formula & space group & theory & formation energy from the elements [eV/atom] \\
\hline
Ce3 K3 Pu1 S8 & No. 166 & r2SCAN+rVV10 & -2.07 \\